| formula | symmetry | method | average Cd-site bond length (11 nearest neighbors) [Å] |
|---|---|---|---|
| intermetallic Cd₂InSn | No. 11 | PBEsol | 3.208 |